[r²SCAN] Mg2TiZn3 [P4/mmm]: reflectivity at 450 nm = 56 %, reflectivity at 550 nm = 60 %, reflectivity at 633 nm = 61 %, reflectivity at 650 nm = 61 %
[r²SCAN] KCd2AtO6 [R3]: energy separation between the two highest valence bands = 0.00 eV